Calculated properties

formula; space group; system; method; result
Pt₃Sr; C2/m, monoclinic; -; DFT-r2SCAN; density of states within about 0.4 eV of the Fermi level 0.545 states/eV per atom
Sr3Al2SnO9; P-3m1; -; DFT-HSE06; energy of formation -2.41 eV/atom
MgLaRu; P-62m; (10-10) surface, 6.3 Å film; DFT-HSE06; work function 2.68 eV
Ga₂In₂Mg₇; C2/m, monoclinic; (100) face, 3.4 Å film; DFT-PBEsol; density of states within about 0.2 eV of the Fermi level 0.653 states/eV per atom